Pt on Pd's site in amorphous Pd80Si20, mean over sites
functional: PBEsol on r2SCAN geometries
remark: not checked against measurements; a learned potential made the glass; sites were chosen for an easy hop of the host's atom
binding energy to a neighbouring Pd vacancy (positive if they attract): -0.05 eV
barrier to hop into a neighbouring Pd vacancy: 0.26 eV